Computed values

* ordered Sn0.1Ge0.1Si0.8C (space group Pm), [001]–[010] shear strain: +3.6%: GLLB-SC directional harmonic mean hole mass ⟨1/m_h*⟩⁻¹ 0.655 mₑ